Calculated properties

Ga-Zn-O in the amorphous phase (Ga:Zn at. ratio 1:1), nearest metal to an H on metal at an O vacancy holding two H (charge 0)
functional: HSE06 ΔSCF on r2SCAN geometries
remark: not checked against measurements; a learned potential made the glass; some sites include a lasting rearrangement of the glass
core-level Zn 2p binding-energy shift (relative to its element's mean in the defect-free film, mean over 7 sites where that is Zn): 0.05 eV
core-level Zn 2p binding-energy shift (relative to its element's mean in the defect-free film, lowest of 7 sites where that is Zn): -0.19 eV
core-level Zn 2p binding-energy shift (relative to its element's mean in the defect-free film, highest of 7 sites where that is Zn): 0.46 eV
scatter (1σ) of the core-level Zn 2p binding-energy shift (over 7 sites where that is Zn): 0.21 eV

La- and V-codoped o-ZrO2 (Pca2₁), La at 3.12% and V at 3.12% of the cation sublattice, fully relaxed at zero stress, one Zr30LaVO64 special quasirandom structure, uniform switching path that exchanges the polar and spacer layers
functional: r2SCAN meta-GGA
remark: not checked against measurements
switching barrier: 22.4 meV per formula unit
energy of the reversed state relative to the start, with the dopants left in place: -0.4 meV per formula unit
spontaneous polarization (half the charge switched along c): 44.6 μC/cm²

clean Ru(0001) + 4.0 O/nm², recoil ejection of Ru from the surface, outward normal kick of 9.804 eV, Ru site with 9 Ru-Ru and 1 Ru-O bonds to the surface, 1.13 Å down from the uppermost atom, 0.76 nm² surface cell at 0 K, one trajectory
functional: r2SCAN molecular dynamics
kinetic energy of the Ru along the normal (at 127.15 fs): 1.25 eV
kinetic energy of the Ru along the normal (at 163.15 fs): 0.89 eV

amorphous In-Ga oxide (In:Ga = 3:1), O atom (bonded to 2 In and 1 Ga at 1.85 to 2.16 Å), defect-free, quenched sample 6
functional: r2SCAN with semicore states
remark: such values missed their lab check; a learned potential made the glass
quadrupole coupling C_Q of ¹⁷O: 5.05 MHz

amorphous phase of In-Ga-Zn-O with 4:1:1 cation stoichiometry, O atom (bonded to 2 In and 1 Ga; to 2 In, 1 Ga and 1 Zn without the defect; 2.37 Å from the defect) at an O vacancy (charge +2; the missing O was bonded to 4 In; nearest metals In at 2.2 Å, In at 2.4 Å, In at 2.5 Å, In at 2.7 Å and In at 3.6 Å)
functional: LAK on r2SCAN geometries
remark: such values missed their lab check; a learned potential made the glass
quadrupole coupling C_Q of ¹⁷O: 4.85 MHz

α-cristobalite SiO2(101) with 4.9 single silanols per nm², reaction Ta-O-H* + SiH3(NiPr2) → Ta-O-SiH3* + HNiPr2 (next cycle's ligand exchange; following O-H* + TaCl5 → O-TaCl4* + HCl and then O-TaCl4* + H2O → O-TaCl3(OH)* + HCl and then O-TaCl3(OH)* + H2O → O-TaCl2(OH)2* + HCl and then O-TaCl2(OH)2* + H2O → O-TaCl(OH)3* + HCl and then O-TaCl(OH)3* + H2O → O-Ta(OH)4* + HCl; the grafted Ta is bonded to one O and one OH of the surface), 1.63 nm² cell
functional: RPBE//r2SCAN+rVV10
remark: not checked against measurements
adsorption energy before reaction (negative if bound): 0.27 eV
reaction energy (from the separated reactants to the separated products): -0.81 eV
reaction energy (from the separated reactants to the adsorbed products, before desorption): -0.27 eV
desorption energy of the gaseous product: -0.54 eV

BSG dielectric containing four boron atoms per 15 silicon atoms (represented by Si30B8O72), reaction B-O + H2 → B-H + H-O of one molecule with one B-O bond, single site picked for low TS energy, d(B–O) = 1.37 Å, attacked B coordination 3 O, leaving O coordination 1 B + 1 Si, ∠B–O–Si = 125°
functional: r2SCAN+rVV10
remark: the glass is a bond-switching model
zero-point correction to the energy of the molecule beside the bond before it reacts (relative to the free gas and the empty glass): 0.05 eV

diffusion of the pair of substitutional Ni and a vacancy on Cu sites along the (112)[1-10] symmetric tilt grain boundary in θ-CuAl2
functional: DFT (PBEsol)
remark: not checked against measurements
segregation energy from the same defect in bulk CuAl2 (negative if bound): -1.02 eV

oxygen interstitial (O_i) in a-In-Ga-Zn-O with In:Ga:Zn = 1:3:2, at a site where it rests at charge 0 as a peroxide ion, with O bonded to Ga at 1.88 Å, Zn at 2.05 Å, and O bonded to Zn at 2.13 Å, In at 2.21 Å, Fermi level at the conduction band minimum, against ½O2
functional: r2SCAN meta-GGA
remark: a learned potential made the glass; not checked against measurements, and a related check on crystals missed; a single hole may be bound too weakly; one site in one model
formation energy (charge -1): 0.08 eV

free-standing La2O3 (10-11) thin film of 6 cation layers (hexagonal, P-3m1), indices based on a 3.9 × 3.9 × 6.1 Å unit cell, 2×1 supercell, coverage of 3 H2O per 55 Å² on each side
functional: r2SCAN+rVV10
remark: not checked against measurements; sensitive to the arrangement of H
magnitude of the difference between its faces' vacuum levels: 0.00 eV
change in ionisation energy from the bare film (from the bulk band edge, mean of both faces): 3.01 eV

insertion Ta(CH3)3Cl2(g) + SiCl2(g) → Ta(SiCl2CH3)(CH3)2Cl2(g)
functional: ωB97X-D3(BJ)
Ta-C distance (reacting bond in the first reactant): 2.14 Å
Ta-C Mayer bond order (reacting bond in the first reactant): 1.10
Hirshfeld charge on the Ta in the first reactant: 0.68 e

hafnium at the Σ3 (110) twist boundary in body-centered cubic molybdenum, substitutional at the most open Mo site, one solute per 0.84 nm²
functional: r2SCAN meta-GGA
remark: this method missed its lab check
segregation energy from a substitutional site in bulk Mo (negative if bound): 0.04 eV

otherwise H-passivated Si(110) surface, reaction AsH3(g) → AsH2* + H* (dissociative adsorption) at two top atoms that face each other across a trough (bare Si and bare Si), surface cell area 1.25 nm²
functional: r2SCAN+rVV10
zero-point correction to the adsorption energy before reaction: 0.02 eV
zero-point correction to the reaction energy (from the separated reactants to the product): 0.07 eV

amorphous phase of In-Ga-Zn-O with 1:4:1 cation stoichiometry, O atom (bonded to 1 In and 2 Ga at 1.89 to 2.04 Å), quenched structure 3, no defects
functional: r2SCAN with semicore states
remark: such values missed their lab check; a learned potential made the glass
quadrupole coupling C_Q of ¹⁷O: 6.14 MHz

the aqueous cleavage of the Sc-O bond of Sc(OH)2(H2O)-OSi(OH)3 (a cluster model of a silicate of Sc) by HF2⁻, 3 further explicit waters, etchant at 1 mol/L, a path on which the metal first binds the new group
functional: ωB97M-V/SMD//B3LYP-D4
remark: this method missed its lab check; includes the metal's uptake of water; the metal may hold too few waters; forms with a further bridge, which can be much lower, were left out
electronic energy of the third intermediate relative to the separated reactants (with the bond whole and a new group other than water on the metal): -180.2 kJ/mol
electronic energy of the fourth transition state relative to the separated reactants (Sc-O breaks): -162.6 kJ/mol
electronic energy of the product complex relative to the separated reactants: -187.2 kJ/mol

Pt(111) (clean surface), O atom (bonded to C, and to Pt of the surface) of intact adsorbed HCOOH, adsorption density 0.94 nm⁻²
functional: PBEsol ΔSCF on r2SCAN+rVV10 geometries
remark: not checked against measurements
core-level O 1s binding-energy shift (relative to O bonded to C in gaseous HCOOH, after adding the adsorbate-free surface's work function): -1.18 eV